Calculated properties

| crystal | case | functional | remark | result |
|---|---|---|---|---|
| interstitial H in amorphous In2O3 | Fermi level at the conduction band minimum, against ½H2 | r²SCAN | a learned potential made the glass; not checked against measurements | standard deviation over sites of the formation energy (charge +1) 0.25 eV; standard deviation over sites of the formation energy (charge -1, counting only the hydride at -1) 0.29 eV |
| gaseous NEt2 | name: diethylaminyl radical | ωB97M-V without VV10//ωB97X-D3(BJ) | - | dipole moment 1.59 D |
| gas-phase reaction W(PF3)6 → W(PF3)5 + PF3 | - | ωB97M(2)//PBE0-D3(BJ) | this method missed its lab check | bond dissociation enthalpy at 298 K 216.9 kJ/mol |
| intermediate in the gas-phase exchange of ligands between MoO$_{2}$I$_{2}$ and AlH$_{3}$ to give MoH(O)$_{2}$I and AlH$_{2}$I | singlet, with both the old and the new bonds | PBE0-D3(BJ)//ωB97X-D3(BJ) | not checked against measurements | enthalpy at 298 K relative to the separated reactants -87.5 kJ/mol |
| Si(111) with one H on each top Si atom | etch step (*Si)GeH2Cl → *SiCl + GeH2(g) (GeH2 leaving), 1.15 nm² cell | RPBE//r²SCAN+rVV10 | r2SCAN+rVV10 missed its lab check on desorption | reaction energy (to the separated products) 1.39 eV |
| AlH(EtCp) adsorbed on Al/Co-terminated CoAl(110) | - | rev-vdW-DF2 | some starts fell apart, so it may be short-lived | Al-C bond length within the adsorbate 2.09 Å; Al-H bond length within the adsorbate 1.96 Å |
| β-Si$_{3}$N$_{4}$(0001) with 6.0 NH$_{2}$/nm² and 6.0 NH/nm² | band of the scissor of NH2 bonded to Si (mixed with the antisymmetric deformation of CH3 bonded to N; one mode per cell) at the reacting site after the step N-H* + SiMe2(NMe2)2 → N-SiMe(NMe2)2* + CH4, 1.5 nm² cell | r²SCAN+rVV10 | the product may have lower forms | share of the named motion in the band 67 % |
| the reaction CoCp(CO)2* → Co(cyclo[CCHCHCHCH])(CO)2* + H* on Si-terminated CoSi2(111) | - | harmonic transition-state theory on RPBE//rev-vdW-DF2 | - | log10 of the forward rate constant in s⁻¹ (200 °C) 3.1; log10 of the forward rate constant in s⁻¹ (300 °C) 4.8; log10 of the forward rate constant in s⁻¹ (400 °C) 5.9; log10 of the backward rate constant in s⁻¹ (300 °C, per site at unit coverages) 4.8; log10 of the reaction probability per collision from the gas (300 °C) -14.6 |
| an interstitial O2 molecule in amorphous In-Ga-Zn oxide (In:Ga:Zn = 1:2:1) | at a site beside a void where it rests at charge 0 as a triplet O2 molecule, with O bonded to In at 2.59 Å, and O bonded to In at 2.45 Å | DD-PBE0 | a learned potential made the glass; not checked against measurements, and a related check on crystals missed; one site in one model | transition level below conduction band (0/-2) 1.41 eV |
| two-monolayer pseudomorphic W film on Ta(110) | - | RPBE | the added element's arrangement is assumed | work function 4.47 eV |
| amorphous SiO$_{2}$ surface bearing 4.1 OH groups per nm² | reaction O-[C5H13O2Si]* + MoOCl4 → O-MoOCl3* + [C5H13O2Si]Cl at a full inhibitor layer of trimethoxy(propyl)silane (bound by Si(nPr)(OMe)3 + H* → SiC5H13O2* + CH4O; 2.8 per nm²), 1.45 nm² cell, gas at 10 Pa | transition-state theory on r²SCAN+rVV10 | not checked against measurements; one patch of a glass that a learned potential made; the slab has a lower form; with estimated vibrations | log10 of the net rate per site in s⁻¹, ignoring competing reactions (250 °C) -14.7; log10 of the net rate per site in s⁻¹, ignoring competing reactions (400 °C) -11.6; log10 of the net rate per site in s⁻¹, ignoring competing reactions (550 °C) -9.7 |
| gaseous TiCl(OMe) | name: chloro(methoxo)titanium | binary-encounter-Bethe (BEB) theory on Hartree-Fock orbitals with an ωB97M-V threshold | not checked against measurements; Hartree-Fock's electronic state may differ from DFT's | peak total electron-impact ionization cross section 11.1 Å²; electron energy at the peak of the ionization cross section 77 eV |
| low-density non-crystalline InGaZnO$_{4}$ (mass density 4.75 g/cm³) | O atom (bonded to 1 In, 1 Ga and 1 Zn; 2.06 Å from the defect) at an O vacancy holding two H (charge +2; as one H on metal and a hydroxyl; the missing O was bonded to 2 In and 1 Ga; nearest metals Ga at 1.7 Å, In at 2.0 Å, In at 2.3 Å, In at 3.6 Å and Zn at 4.6 Å) | LAK on r²SCAN geometries | such values missed their lab check; a learned potential made the glass | quadrupole coupling C_Q of ¹⁷O 3.94 MHz |
| substitutional N at the O site in a-InGaZnO with In:Ga:Zn = 3:1:2 | at an O site originally bonded to Ga at 1.88 Å, Zn at 1.98 Å, In at 2.11 Å, In at 2.27 Å | HSE | a learned potential made the glass; not checked against measurements, and a related check on crystals missed; a single hole may be bound too weakly; one site in one model; may include the glass's own relaxation; a lower form of another sort isn't counted | effective correlation energy U -1.01 eV |
| (0001) GaN capped with Al$_{2}$SiO$_{5}$ | mean line of the regular N atoms inside the GaN in a stack | r²SCAN ΔSCF on HSE06 geometries | one small model of the interface | core-level N 1s binding energy (from the valence band maximum of GaN, calibrated to one measured line) 395.72 eV |
| atomic F adsorbed on bare Si0.5Ge0.5(100), with buckled dimers (p(2×2)) | coverage 0.82 per nm² | rev-vdW-DF2//r²SCAN+rVV10 | the same calculation in r2SCAN+rVV10 missed its lab check; one random arrangement of the alloy | adsorption energy (negative if bound) -5.39 eV; adsorption energy (against half a free F2 molecule) -4.21 eV |
| gaseous (hexafluoroacetylacetonato)(vinyltrimethylsilane)copper (Cu(hfac)(vtms)) | C atom (bonded to 3 H and Si; one of 3 alike), isolated molecule | r²SCAN ΔSCF on r²SCAN+rVV10 geometries | its lab check passed, but lacked some of these elements | core-level C 1s binding energy (from the vacuum level, calibrated to one measured line) 289.91 eV; core-level C 1s binding-energy shift (relative to C bonded to 4 H in gaseous CH4) -0.93 eV; initial-state part of the C 1s shift (relative to C bonded to 4 H in gaseous CH4) 0.12 eV; final-state (screening) part of the C 1s shift (relative to C bonded to 4 H in gaseous CH4) -1.05 eV |
| the gas-phase dissociation InF2Br → InF2 + Br | - | PBE0-D3(BJ)//ωB97X-D3(BJ) | not checked against measurements | bond dissociation energy at 0 K 3.08 eV |
| gas-phase dissociative ionization e⁻ + Mo(PhEt)(CO) → Mo(CO) + PhEt⁺ + 2 e⁻ | PhEt: ethylbenzene | B2GP-PLYP-D3(BJ)//ωB97X-D3(BJ) | not checked against measurements; the double hybrid and the other functionals disagree | thermochemical threshold energy at 0 K 12.06 eV |
| the reaction Ta(N(CH3)2)2N* + H* → Ta(N(CH3)2)N* + HN(CH3)2* on N-terminated ε-TaN(10-11) | - | RPBE//rev-vdW-DF2 | the saddle is only one stage's, and another may be higher; DFT didn't follow the whole path | activation barrier from the separately adsorbed reactants 2.10 eV |
| reactant complex of the gas-phase ligand exchange SiH3N(CH3)2 + AlI3 → SiH3I + Al(N(CH3)2)I2 | singlet | ωB97X-D3(BJ) | - | Si-N distance (bond that the reaction breaks) 1.82 Å; Si-N Mayer bond order (bond that the reaction breaks) 0.83; Al-I distance (bond that the reaction breaks) 2.48 Å; Al-I Mayer bond order (bond that the reaction breaks) 1.11; Si-I distance (bond that the reaction forms) 3.64 Å; Si-I Mayer bond order (bond that the reaction forms) 0.05 |
| polar orthorhombic ZrO$_{2}$ (space group Pca2_1) with 6.25% of the cations replaced by Ga and 6.25% by Ta | stress-free, one quasi-random Zr28Ga2Ta2O64 cell | GGA-PBEsol | not checked against measurements | calculated band gap (counting any defect levels) 3.69 eV |
| the gas-phase dissociative ionization e⁻ + NbCl5(CO) → NbCl5⁺ + CO + 2 e⁻ | - | PBE0-D3(BJ)//ωB97X-D3(BJ) | not checked against measurements | thermochemical threshold energy at 0 K 10.42 eV |
| bare monoclinic HfO2(001) | ordered monolayer of the phosphonic acid C8H19O3P (R-PO(OH)2 → RPO3H* + H*, R = octyl, H* on a surface anion) | rev-vdW-DF2 | not checked against measurements; a small difference, which magnifies errors; at one density or more, protons moved, so the layer isn't quite the equation's product; at one density or more, includes a rearrangement of the surface | reaction energy per added molecule (on going from 2.53 to 3.79 per nm², negative if favourable) -3.4 eV |